Simulation summary

the reaction PF2* → PF* + F* on Pt(111)
functional: rev-vdW-DF2
P-F separation at the saddle point for the dissociating bond: 2.29 angstrom
magnitude of the imaginary frequency at the transition state in the rigid-slab approximation: 185 1/cm
net charge on the adsorbate at the saddle point (Bader partitioning): 0.02 e
zero-point energy correction to the forward activation energy: -0.04 eV